First-principles data

Calculations on F_O-N_O in monoclinic hafnium(IV) oxide (space group No. 14) with r²SCAN yield a pair binding energy for F_O^+ + N_O^4+ → (F_O–N_O)^5+ (energy cost of separating the pair) of -0.71 eV, a pair binding energy for F_O^+ + N_O^2+ → (F_O–N_O)^3+ (energy cost of separating the pair) of -0.31 eV and a pair binding energy for F_O^+ + N_O^- → (F_O–N_O)^0 (energy cost of separating the pair) of 0.36 eV.
With HSE06, we obtain for Al_Si-K_i in low quartz (silicon(IV) oxide) a pair binding energy for Fermi energy at the valence band edge (energy cost of separating the pair) of 0.33 eV, a pair binding energy for Fermi energy at mid-gap (energy cost of separating the pair) of 1.27 eV and a pair binding energy for neutral defects (energy cost of separating the pair) of 7.42 eV.
Calculations on Ca_Zr-V_O in baddeleyite (zirconium(IV) oxide) with HSE06 (remark: the host may rearrange around Ca_Zr(0)) yield a pair binding energy for neutral defects (energy cost of separating the pair) of 6.62 eV.
With HSE06, we obtain for N_O-Zn_Ga in β-gallium sesquioxide (space group No. 12) a pair binding energy for N_O^4+ + Zn_Ga^- → (N_O–Zn_Ga)^3+ (energy cost of separating the pair) of 1.81 eV, a pair binding energy for N_O^2+ + Zn_Ga^0 → (N_O–Zn_Ga)^2+ (energy cost of separating the pair) of 1.49 eV, a pair binding energy for N_O^+ + Zn_Ga^- → (N_O–Zn_Ga)^0 (energy cost of separating the pair) of 0.51 eV, a pair binding energy for N_O^0 + Zn_Ga^- → (N_O–Zn_Ga)^- (energy cost of separating the pair) of -0.07 eV and a pair binding energy for N_O^- + Zn_Ga^- → (N_O–Zn_Ga)^2- (energy cost of separating the pair) of -0.73 eV.
With PBE0, we obtain for Y_Zr-H_i in monoclinic hafnium zirconate (space group No. 7) (modeled as an ordered alloy) a pair binding energy for Y_Zr^0 + H_i^+ → (Y_Zr–H_i)^+ (energy cost of separating the pair) of 0.10 eV, a pair binding energy for Y_Zr^- + H_i^+ → (Y_Zr–H_i)^0 (energy cost of separating the pair) of 0.21 eV and a pair binding energy for Y_Zr^- + H_i^- → (Y_Zr–H_i)^2- (energy cost of separating the pair) of 0.17 eV.
Calculations on V_O-H_i in theta-aluminum(III) oxide with r²SCAN (remark: the atom fills the vacancy) yield a pair binding energy for V_O^0 + H_i^+ → (V_O–H_i)^+ (energy cost of separating the pair) of 2.35 eV.